Simulation summary

Task: estimate the hybrid DFT (HSE06) result for a tungsten-on-gallium substitution in beta-Ga2O3 (space group #12) (in its lowest form at each charge) (remark: the supercell may bias an open shell's anisotropy; not checked against measurements).
Answer: change in defect formation energy at -1.5% volumetric strain under hydrostatic deformation, charge state +2, Fermi level at the VBM 86 meV, change in defect formation energy at +1.5% volumetric strain under hydrostatic deformation, charge state +2, Fermi level at the VBM -86 meV, change in defect formation energy at -2% biaxial strain in the (001) plane for charge state +2, with the Fermi level at the VBM 139 meV, change in defect formation energy at +2% biaxial strain in the (001) plane for charge state +2, with the Fermi level at the VBM 28 meV, ΔE_f (q = +2, E_F = E_VBM) at -1% strain under uniaxial stress along [100] -20 meV and ΔE_f (q = +2, E_F = E_VBM) at +1% strain under uniaxial stress along [100] 22 meV

Task: estimate the hybrid DFT (HSE06) result for B on C's site next to F on C's site in 4H-SiC (space group P63mc) (in its lowest form at each charge) (remark: not checked against measurements).
Answer: change in defect formation energy at -1.5% volumetric strain under hydrostatic deformation, charge state +2, Fermi level at the VBM 200 meV, change in defect formation energy at +1.5% volumetric strain under hydrostatic deformation, charge state +2, Fermi level at the VBM -202 meV, change in defect formation energy at -2% biaxial strain in the (001) plane for charge state +2, with the Fermi level at the VBM 690 meV, change in defect formation energy at +2% biaxial strain in the (001) plane for charge state +2, with the Fermi level at the VBM -416 meV, strain-induced shift in formation energy for the lowest-energy defect orientation, uniaxial stress along [100], -1% strain, q = +2, E_F = E_VBM 231 meV and strain-induced shift in formation energy for the lowest-energy defect orientation, uniaxial stress along [100], +1% strain, q = +2, E_F = E_VBM -52 meV

Q: What does hybrid DFT (HSE06) give for a native oxygen interstitial adjacent to a carbon-on-aluminum substitution in alpha-Al2O3 (space group #167) (in its lowest form at each charge) (remark: not checked against measurements)?
A: The change in defect formation energy at -1.5% volumetric strain under hydrostatic deformation, charge state -1, Fermi level at the VBM is 358 meV, the change in defect formation energy at +1.5% volumetric strain under hydrostatic deformation, charge state -1, Fermi level at the VBM is -362 meV, the change in defect formation energy at -2% biaxial strain in the (001) plane for charge state -1, with the Fermi level at the VBM is 947 meV, the change in defect formation energy at +2% biaxial strain in the (001) plane for charge state -1, with the Fermi level at the VBM is -1167 meV, the strain-induced shift in formation energy for the lowest-energy defect orientation, uniaxial stress along [100], -1% strain, q = -1, E_F = E_VBM is 100 meV and the strain-induced shift in formation energy for the lowest-energy defect orientation, uniaxial stress along [100], +1% strain, q = -1, E_F = E_VBM is -252 meV.

Task: estimate the hybrid DFT (HSE06) result for a nitrogen vacancy adjacent to an oxygen-on-nitrogen substitution in beta-Si3N4 (in its lowest form at each charge) (remark: the supercell may bias an open shell's anisotropy; not checked against measurements).
Answer: change in defect formation energy at -1.5% volumetric strain under hydrostatic deformation, charge state -1, Fermi level at the VBM -3 meV, change in defect formation energy at +1.5% volumetric strain under hydrostatic deformation, charge state -1, Fermi level at the VBM -15 meV, change in defect formation energy at -2% biaxial strain in the (001) plane for charge state -1, with the Fermi level at the VBM -356 meV, change in defect formation energy at +2% biaxial strain in the (001) plane for charge state -1, with the Fermi level at the VBM 213 meV, strain-induced shift in formation energy for the lowest-energy defect orientation, uniaxial stress along [100], -1% strain, q = -1, E_F = E_VBM -132 meV and strain-induced shift in formation energy for the lowest-energy defect orientation, uniaxial stress along [100], +1% strain, q = -1, E_F = E_VBM -20 meV

Q: What does hybrid DFT (HSE06) give for a nitrogen vacancy adjacent to an oxygen-on-nitrogen substitution in α-GaN (in its lowest form at each charge) (remark: not checked against measurements)?
A: The change in defect formation energy at -1.5% volumetric strain under hydrostatic deformation, charge state +1, Fermi level at the VBM is -23 meV, the change in defect formation energy at +1.5% volumetric strain under hydrostatic deformation, charge state +1, Fermi level at the VBM is 8 meV, the change in defect formation energy at -2% biaxial strain in the (001) plane for charge state +1, with the Fermi level at the VBM is -132 meV, the change in defect formation energy at +2% biaxial strain in the (001) plane for charge state +1, with the Fermi level at the VBM is 36 meV, the strain-induced shift in formation energy for the lowest-energy defect orientation, uniaxial stress along [100], -1% strain, q = +1, E_F = E_VBM is -4 meV and the strain-induced shift in formation energy for the lowest-energy defect orientation, uniaxial stress along [100], +1% strain, q = +1, E_F = E_VBM is 12 meV.

Task: estimate the DFT-PBEsol result for Cd on Cu's site in theta-CuAl2 (space group I4/mcm) (remark: not checked against measurements).
Answer: hydrostatic strain-induced shift in formation energy at ΔV/V = -1.5% 143 meV, hydrostatic strain-induced shift in formation energy at ΔV/V = +1.5% -138 meV, E_f(ε) − E_f(0) for biaxial strain ε = -2% in the (001) plane 225 meV, E_f(ε) − E_f(0) for biaxial strain ε = +2% in the (001) plane -183 meV, change in defect formation energy at -1% strain under uniaxial stress along [100] 34 meV and change in defect formation energy at +1% strain under uniaxial stress along [100] -30 meV

Task: estimate the hybrid DFT (HSE06) result for Bi on Zn's site in wurtzite ZnO (space group P63mc) (in its lowest form at each charge) (remark: not checked against measurements).
Answer: change in defect formation energy at -1.5% volumetric strain under hydrostatic deformation, charge state +2, Fermi level at the VBM 235 meV, change in defect formation energy at +1.5% volumetric strain under hydrostatic deformation, charge state +2, Fermi level at the VBM -229 meV, change in defect formation energy at -2% biaxial strain in the (001) plane for charge state +2, with the Fermi level at the VBM 398 meV, change in defect formation energy at +2% biaxial strain in the (001) plane for charge state +2, with the Fermi level at the VBM -462 meV, ΔE_f (q = +2, E_F = E_VBM) at -1% strain under uniaxial stress along [100] 93 meV and ΔE_f (q = +2, E_F = E_VBM) at +1% strain under uniaxial stress along [100] -31 meV

Task: estimate the DFT-PBEsol result for a substitutional hafnium dopant in fcc Ir (space group #225) (remark: this method missed its lab check).
Answer: hydrostatic strain-induced shift in formation energy at ΔV/V = -1.5% 162 meV, hydrostatic strain-induced shift in formation energy at ΔV/V = +1.5% -160 meV, E_f(ε) − E_f(0) for biaxial strain ε = -2% in the (111) plane 326 meV, E_f(ε) − E_f(0) for biaxial strain ε = +2% in the (111) plane -314 meV, change in defect formation energy at -1% strain under uniaxial stress along [100] 45 meV and change in defect formation energy at +1% strain under uniaxial stress along [100] -48 meV

Task: estimate the hybrid DFT (HSE06) result for hydrogen in an interstitial position in zinc-blende AlAs (in its lowest form at each charge) (remark: not checked against measurements).
Answer: change in defect formation energy at -1.5% volumetric strain under hydrostatic deformation, charge state +1, Fermi level at the VBM 76 meV, change in defect formation energy at +1.5% volumetric strain under hydrostatic deformation, charge state +1, Fermi level at the VBM -75 meV, ΔE_f at +2% biaxial strain in the (001) plane, lowest-energy defect orientation, q = +1, E_F = E_VBM 12 meV, strain-induced shift in formation energy for the lowest-energy defect orientation, uniaxial stress along [110], -1% strain, q = +1, E_F = E_VBM 76 meV and strain-induced shift in formation energy for the lowest-energy defect orientation, uniaxial stress along [110], +1% strain, q = +1, E_F = E_VBM -9 meV

Q: What does hybrid DFT (HSE06) give for an oxygen vacancy adjacent to an aluminum-on-hafnium substitution in ferroelectric orthorhombic HfO2 (in its lowest form at each charge) (remark: not checked against measurements)?
A: The change in defect formation energy at -1.5% volumetric strain under hydrostatic deformation, charge state -1, Fermi level at the VBM is -136 meV, the change in defect formation energy at +1.5% volumetric strain under hydrostatic deformation, charge state -1, Fermi level at the VBM is 114 meV, the change in defect formation energy at -2% biaxial strain in the (001) plane for charge state -1, with the Fermi level at the VBM is -285 meV, the change in defect formation energy at +2% biaxial strain in the (001) plane for charge state -1, with the Fermi level at the VBM is 54 meV, the ΔE_f (q = -1, E_F = E_VBM) at -1% strain under uniaxial stress along [100] is -31 meV and the ΔE_f (q = -1, E_F = E_VBM) at +1% strain under uniaxial stress along [100] is 10 meV.

Q: What does hybrid DFT (HSE06) give for an indium vacancy adjacent to a nitrogen-on-oxygen substitution in cubic In2O3 (in its lowest form at each charge) (remark: not checked against measurements)?
A: The change in defect formation energy at -1.5% volumetric strain under hydrostatic deformation, charge state +2, Fermi level at the VBM is 61 meV, the change in defect formation energy at +1.5% volumetric strain under hydrostatic deformation, charge state +2, Fermi level at the VBM is -80 meV, the ΔE_f at -2% biaxial strain in the (001) plane, lowest-energy defect orientation, q = +2, E_F = E_VBM is 74 meV, the ΔE_f at +2% biaxial strain in the (001) plane, lowest-energy defect orientation, q = +2, E_F = E_VBM is -130 meV, the strain-induced shift in formation energy for the lowest-energy defect orientation, uniaxial stress along [110], -1% strain, q = +2, E_F = E_VBM is 2 meV and the strain-induced shift in formation energy for the lowest-energy defect orientation, uniaxial stress along [110], +1% strain, q = +2, E_F = E_VBM is -39 meV.

Q: What does hybrid DFT (HSE06) give for interstitial H next to interstitial H in rhombohedral LaAlO3 (space group R-3c) (in its lowest form at each charge) (remark: rough, as the host's stress is far from linear; not checked against measurements)?
A: The formation energy change ΔE_form of the defect in charge state 0 for a -1.5% hydrostatic change in cell volume is 150 meV, the formation energy change ΔE_form of the defect in charge state 0 for a +1.5% hydrostatic change in cell volume is -146 meV, the formation enthalpy change of the defect in charge state 0 with +2% equibiaxial strain in the (001) plane is -187 meV and the change in defect formation energy at -1% strain under uniaxial stress along [100] for charge state 0, most favorable orientation is -2 meV.

Q: What does hybrid DFT (HSE06) give for hydrogen in an interstitial position adjacent to a magnesium vacancy in rock-salt MgO (in its lowest form at each charge) (remark: the supercell may bias an open shell's anisotropy; not checked against measurements)?
A: The formation energy change ΔE_form of the defect in charge state 0 for a -1.5% hydrostatic change in cell volume is 30 meV, the formation energy change ΔE_form of the defect in charge state 0 for a +1.5% hydrostatic change in cell volume is -36 meV, the change in defect formation energy at -2% biaxial strain in the (001) plane, most favorable orientation, charge state 0 is -29 meV, the change in defect formation energy at +2% biaxial strain in the (001) plane, most favorable orientation, charge state 0 is -179 meV, the change in defect formation energy at -1% strain under uniaxial stress along [110] for charge state 0, most favorable orientation is -7 meV and the change in defect formation energy at +1% strain under uniaxial stress along [110] for charge state 0, most favorable orientation is -43 meV.

Task: estimate the hybrid DFT (HSE06) result for an oxygen-on-nitrogen substitution adjacent to a germanium-on-aluminum substitution in w-AlN (in its lowest form at each charge) (remark: not checked against measurements).
Answer: change in defect formation energy at -1.5% volumetric strain under hydrostatic deformation, charge state -2, Fermi level at the VBM 262 meV, change in defect formation energy at +1.5% volumetric strain under hydrostatic deformation, charge state -2, Fermi level at the VBM -264 meV, change in defect formation energy at -2% biaxial strain in the (001) plane for charge state -2, with the Fermi level at the VBM 625 meV, change in defect formation energy at +2% biaxial strain in the (001) plane for charge state -2, with the Fermi level at the VBM -786 meV, strain-induced shift in formation energy for the lowest-energy defect orientation, uniaxial stress along [100], -1% strain, q = -2, E_F = E_VBM 88 meV and strain-induced shift in formation energy for the lowest-energy defect orientation, uniaxial stress along [100], +1% strain, q = -2, E_F = E_VBM -161 meV

Task: estimate the DFT-PBEsol result for a tantalum vacancy in rock-salt TaC (space group #225) (remark: not checked against measurements).
Answer: hydrostatic strain-induced shift in formation energy at ΔV/V = -1.5% -97 meV, hydrostatic strain-induced shift in formation energy at ΔV/V = +1.5% 81 meV, E_f(ε) − E_f(0) for biaxial strain ε = -2% in the (001) plane -312 meV, E_f(ε) − E_f(0) for biaxial strain ε = +2% in the (001) plane 114 meV, change in defect formation energy at -1% strain under uniaxial stress along [100] -55 meV and change in defect formation energy at +1% strain under uniaxial stress along [100] 29 meV

Task: estimate the DFT-PBEsol result for a substitutional gallium dopant in body-centered cubic Mo (remark: this method missed its lab check).
Answer: hydrostatic strain-induced shift in formation energy at ΔV/V = -1.5% -37 meV, hydrostatic strain-induced shift in formation energy at ΔV/V = +1.5% 31 meV, E_f(ε) − E_f(0) for biaxial strain ε = -2% in the (110) plane -65 meV, E_f(ε) − E_f(0) for biaxial strain ε = +2% in the (110) plane 35 meV, change in defect formation energy at -1% strain under uniaxial stress along [100] -17 meV and change in defect formation energy at +1% strain under uniaxial stress along [100] 5 meV

Q: What does hybrid DFT (HSE06) give for a substitutional copper dopant in Si-I (in its lowest form at each charge) (remark: the spin is unsure)?
A: The change in defect formation energy at -1.5% volumetric strain under hydrostatic deformation, charge state -1, Fermi level at the VBM is -39 meV, the change in defect formation energy at +1.5% volumetric strain under hydrostatic deformation, charge state -1, Fermi level at the VBM is 33 meV, the ΔE_f at -2% biaxial strain in the (001) plane, lowest-energy defect orientation, q = -1, E_F = E_VBM is -344 meV, the ΔE_f at +2% biaxial strain in the (001) plane, lowest-energy defect orientation, q = -1, E_F = E_VBM is -408 meV, the strain-induced shift in formation energy for the lowest-energy defect orientation, uniaxial stress along [110], -1% strain, q = -1, E_F = E_VBM is -150 meV and the strain-induced shift in formation energy for the lowest-energy defect orientation, uniaxial stress along [110], +1% strain, q = -1, E_F = E_VBM is -96 meV.

Q: What does hybrid DFT (HSE06) give for a substitutional sodium dopant in C (space group #227) (in its lowest form at each charge) (remark: the spin is unsure; a doubtful electronic state)?
A: The change in defect formation energy at -1.5% volumetric strain under hydrostatic deformation, charge state +1, Fermi level at the VBM is 462 meV, the change in defect formation energy at +1.5% volumetric strain under hydrostatic deformation, charge state +1, Fermi level at the VBM is -456 meV, the ΔE_f at -2% biaxial strain in the (001) plane, lowest-energy defect orientation, q = +1, E_F = E_VBM is 1149 meV, the ΔE_f at +2% biaxial strain in the (001) plane, lowest-energy defect orientation, q = +1, E_F = E_VBM is -846 meV, the strain-induced shift in formation energy for the lowest-energy defect orientation, uniaxial stress along [110], -1% strain, q = +1, E_F = E_VBM is 296 meV and the strain-induced shift in formation energy for the lowest-energy defect orientation, uniaxial stress along [110], +1% strain, q = +1, E_F = E_VBM is -214 meV.

Q: What does hybrid DFT (HSE06) give for interstitial H next to interstitial O in monoclinic ZrO2 (space group P21/c) (in its lowest form at each charge) (remark: the pair may not be bound; not checked against measurements)?
A: The change in defect formation energy at -1.5% volumetric strain under hydrostatic deformation, charge state -3, Fermi level at the VBM is 167 meV, the change in defect formation energy at +1.5% volumetric strain under hydrostatic deformation, charge state -3, Fermi level at the VBM is -101 meV, the change in defect formation energy at -2% biaxial strain in the (001) plane for charge state -3, with the Fermi level at the VBM is 393 meV, the change in defect formation energy at +2% biaxial strain in the (001) plane for charge state -3, with the Fermi level at the VBM is -218 meV, the ΔE_f (q = -3, E_F = E_VBM) at -1% strain under uniaxial stress along [100] is 108 meV and the ΔE_f (q = -3, E_F = E_VBM) at +1% strain under uniaxial stress along [100] is -94 meV.

Q: What does RPBE give for a substitutional antimony dopant in hcp Co (space group #194) (remark: this method missed its lab check)?
A: The hydrostatic strain-induced shift in formation energy at ΔV/V = -1.5% is 161 meV, the hydrostatic strain-induced shift in formation energy at ΔV/V = +1.5% is -158 meV, the E_f(ε) − E_f(0) for biaxial strain ε = -2% in the (001) plane is 295 meV, the E_f(ε) − E_f(0) for biaxial strain ε = +2% in the (001) plane is -296 meV, the change in defect formation energy at -1% strain under uniaxial stress along [100] is 41 meV and the change in defect formation energy at +1% strain under uniaxial stress along [100] is -42 meV.

Task: estimate the hybrid DFT (HSE06) result for a magnesium-on-scandium substitution in cubic Sc2O3 (space group #206) (in its lowest form at each charge) (remark: not checked against measurements).
Answer: change in defect formation energy at -1.5% volumetric strain under hydrostatic deformation, charge state -1, Fermi level at the VBM -16 meV, change in defect formation energy at +1.5% volumetric strain under hydrostatic deformation, charge state -1, Fermi level at the VBM 10 meV, ΔE_f at -2% biaxial strain in the (001) plane, lowest-energy defect orientation, q = -1, E_F = E_VBM -102 meV, ΔE_f at +2% biaxial strain in the (001) plane, lowest-energy defect orientation, q = -1, E_F = E_VBM -89 meV, strain-induced shift in formation energy for the lowest-energy defect orientation, uniaxial stress along [110], -1% strain, q = -1, E_F = E_VBM -25 meV and strain-induced shift in formation energy for the lowest-energy defect orientation, uniaxial stress along [110], +1% strain, q = -1, E_F = E_VBM -20 meV

Q: What does hybrid DFT (HSE06) give for hydrogen in an interstitial position adjacent to an aluminum-on-lanthanum substitution in hexagonal La2O3 (in its lowest form at each charge) (remark: not checked against measurements)?
A: The change in defect formation energy at -1.5% volumetric strain under hydrostatic deformation, charge state -1, Fermi level at the VBM is -17 meV, the change in defect formation energy at +1.5% volumetric strain under hydrostatic deformation, charge state -1, Fermi level at the VBM is -12 meV, the change in defect formation energy at -2% biaxial strain in the (001) plane for charge state -1, with the Fermi level at the VBM is -391 meV, the change in defect formation energy at +2% biaxial strain in the (001) plane for charge state -1, with the Fermi level at the VBM is 143 meV, the strain-induced shift in formation energy for the lowest-energy defect orientation, uniaxial stress along [100], -1% strain, q = -1, E_F = E_VBM is -75 meV and the strain-induced shift in formation energy for the lowest-energy defect orientation, uniaxial stress along [100], +1% strain, q = -1, E_F = E_VBM is -22 meV.

Q: What does hybrid DFT (HSE06) give for a zirconium-on-silicon substitution in alpha-quartz SiO2 (space group #154) (in its lowest form at each charge) (remark: not checked against measurements)?
A: The formation energy change ΔE_form of the defect in charge state 0 for a -1.5% hydrostatic change in cell volume is 73 meV, the formation energy change ΔE_form of the defect in charge state 0 for a +1.5% hydrostatic change in cell volume is -69 meV, the formation enthalpy change of the defect in charge state 0 with -2% equibiaxial strain in the (001) plane is 183 meV, the formation enthalpy change of the defect in charge state 0 with +2% equibiaxial strain in the (001) plane is -167 meV, the change in defect formation energy at -1% strain under uniaxial stress along [100] for charge state 0, most favorable orientation is -13 meV and the change in defect formation energy at +1% strain under uniaxial stress along [100] for charge state 0, most favorable orientation is -72 meV.

Task: estimate the DFT-PBEsol result for a substitutional zinc dopant in Au (space group #225) (remark: this method missed its lab check).
Answer: hydrostatic strain-induced shift in formation energy at ΔV/V = -1.5% -48 meV, hydrostatic strain-induced shift in formation energy at ΔV/V = +1.5% 43 meV, E_f(ε) − E_f(0) for biaxial strain ε = -2% in the (111) plane -67 meV, E_f(ε) − E_f(0) for biaxial strain ε = +2% in the (111) plane 8 meV, change in defect formation energy at -1% strain under uniaxial stress along [100] -6 meV and change in defect formation energy at +1% strain under uniaxial stress along [100] 0 meV

Task: estimate the hybrid DFT (HSE06) result for a rhodium-on-silicon substitution in zinc-blende SiGe (space group #216) (an ordered alloy, in its lowest form at each charge) (remark: the same atoms are lower as another defect; the spin is unsure; not checked against measurements).
Answer: change in defect formation energy at -1.5% volumetric strain under hydrostatic deformation, charge state -1, Fermi level at the VBM -23 meV, change in defect formation energy at +1.5% volumetric strain under hydrostatic deformation, charge state -1, Fermi level at the VBM 20 meV, ΔE_f at -2% biaxial strain in the (001) plane, lowest-energy defect orientation, q = -1, E_F = E_VBM -372 meV, ΔE_f at +2% biaxial strain in the (001) plane, lowest-energy defect orientation, q = -1, E_F = E_VBM -308 meV, strain-induced shift in formation energy for the lowest-energy defect orientation, uniaxial stress along [110], -1% strain, q = -1, E_F = E_VBM -135 meV and strain-induced shift in formation energy for the lowest-energy defect orientation, uniaxial stress along [110], +1% strain, q = -1, E_F = E_VBM -162 meV

Q: What does hybrid DFT (HSE06) give for a nitrogen vacancy adjacent to a carbon-on-nitrogen substitution in BN (space group #216) (in its lowest form at each charge) (remark: not checked against measurements)?
A: The formation energy change ΔE_form of the defect in charge state 0 for a -1.5% hydrostatic change in cell volume is 25 meV, the formation energy change ΔE_form of the defect in charge state 0 for a +1.5% hydrostatic change in cell volume is -35 meV, the change in defect formation energy at -2% biaxial strain in the (001) plane, most favorable orientation, charge state 0 is -29 meV, the change in defect formation energy at +2% biaxial strain in the (001) plane, most favorable orientation, charge state 0 is -126 meV, the change in defect formation energy at -1% strain under uniaxial stress along [110] for charge state 0, most favorable orientation is -3 meV and the change in defect formation energy at +1% strain under uniaxial stress along [110] for charge state 0, most favorable orientation is -42 meV.

Q: What does hybrid DFT (HSE06) give for nitrogen in an interstitial position in ZnGaInO4 (space group #10) (with its cations ordered, in its lowest form at each charge) (remark: the supercell may bias an open shell's anisotropy; not checked against measurements)?
A: The formation energy change ΔE_form of the defect in charge state 0 for a -1.5% hydrostatic change in cell volume is 201 meV, the formation energy change ΔE_form of the defect in charge state 0 for a +1.5% hydrostatic change in cell volume is -194 meV, the formation enthalpy change of the defect in charge state 0 with -2% equibiaxial strain in the (001) plane is 61 meV, the formation enthalpy change of the defect in charge state 0 with +2% equibiaxial strain in the (001) plane is -36 meV, the change in defect formation energy at -1% strain under uniaxial stress along [100], charge state 0 is 27 meV and the change in defect formation energy at +1% strain under uniaxial stress along [100], charge state 0 is -26 meV.

Q: What does hybrid DFT (HSE06) give for hydrogen in an interstitial position adjacent to an oxygen vacancy in anatase TiO2 (space group #141) (in its lowest form at each charge) (remark: the pair may not be bound; it may have changed its form; not checked against measurements)?
A: The change in defect formation energy at -1.5% volumetric strain under hydrostatic deformation, charge state +3, Fermi level at the VBM is 176 meV, the change in defect formation energy at -2% biaxial strain in the (001) plane for charge state +3, with the Fermi level at the VBM is -33 meV and the strain-induced shift in formation energy for the lowest-energy defect orientation, uniaxial stress along [100], -1% strain, q = +3, E_F = E_VBM is -53 meV.

Q: What does hybrid DFT (HSE06) give for an oxygen vacancy adjacent to an aluminum-on-hafnium substitution in ZrHfO4 (space group #7) (an ordered alloy, in its lowest form at each charge) (remark: not checked against measurements)?
A: The change in defect formation energy at -1.5% volumetric strain under hydrostatic deformation, charge state -1, Fermi level at the VBM is -133 meV, the change in defect formation energy at +1.5% volumetric strain under hydrostatic deformation, charge state -1, Fermi level at the VBM is 111 meV, the change in defect formation energy at -2% biaxial strain in the (001) plane for charge state -1, with the Fermi level at the VBM is -253 meV, the change in defect formation energy at +2% biaxial strain in the (001) plane for charge state -1, with the Fermi level at the VBM is 51 meV, the ΔE_f (q = -1, E_F = E_VBM) at -1% strain under uniaxial stress along [100] is -34 meV and the ΔE_f (q = -1, E_F = E_VBM) at +1% strain under uniaxial stress along [100] is 14 meV.

Task: estimate the hybrid DFT (HSE06) result for P on Ge's site next to P on Ge's site in diamond-cubic Ge (space group Fd-3m) (in its lowest form at each charge) (remark: the pair may not be bound).
Answer: change in defect formation energy at -1.5% volumetric strain under hydrostatic deformation, charge state +1, Fermi level at the VBM -30 meV, change in defect formation energy at +1.5% volumetric strain under hydrostatic deformation, charge state +1, Fermi level at the VBM 27 meV, ΔE_f at -2% biaxial strain in the (001) plane, lowest-energy defect orientation, q = +1, E_F = E_VBM 24 meV, ΔE_f at +2% biaxial strain in the (001) plane, lowest-energy defect orientation, q = +1, E_F = E_VBM 205 meV, strain-induced shift in formation energy for the lowest-energy defect orientation, uniaxial stress along [110], -1% strain, q = +1, E_F = E_VBM 18 meV and strain-induced shift in formation energy for the lowest-energy defect orientation, uniaxial stress along [110], +1% strain, q = +1, E_F = E_VBM 14 meV

Task: estimate the DFT-PBEsol result for a zirconium-on-titanium substitution in delta-TiN (remark: not checked against measurements).
Answer: hydrostatic strain-induced shift in formation energy at ΔV/V = -1.5% 162 meV, hydrostatic strain-induced shift in formation energy at ΔV/V = +1.5% -155 meV, E_f(ε) − E_f(0) for biaxial strain ε = -2% in the (001) plane 372 meV, E_f(ε) − E_f(0) for biaxial strain ε = +2% in the (001) plane -307 meV, change in defect formation energy at -1% strain under uniaxial stress along [100] 74 meV and change in defect formation energy at +1% strain under uniaxial stress along [100] -67 meV

Q: What does DFT-PBEsol give for a substitutional ruthenium dopant in α-Ti (remark: this method missed its lab check)?
A: The hydrostatic strain-induced shift in formation energy at ΔV/V = -1.5% is -53 meV, the hydrostatic strain-induced shift in formation energy at ΔV/V = +1.5% is 51 meV, the E_f(ε) − E_f(0) for biaxial strain ε = -2% in the (001) plane is -66 meV, the E_f(ε) − E_f(0) for biaxial strain ε = +2% in the (001) plane is 11 meV, the strain-induced shift in formation energy for the lowest-energy defect orientation, uniaxial stress along [100], -1% strain is -56 meV and the strain-induced shift in formation energy for the lowest-energy defect orientation, uniaxial stress along [100], +1% strain is -83 meV.